Compound, Symmetry, Method, Remark, Result
MgYAu₂Zn₂, "P3̄m1, no. 164", r2SCAN+D3(BJ), -, volume 18.5 Å³/atom
ScSbTe3, Pnma, PET-OMat-S (machine-learned potential), without LO-TO splitting, highest zone-center phonon frequency 238 cm-1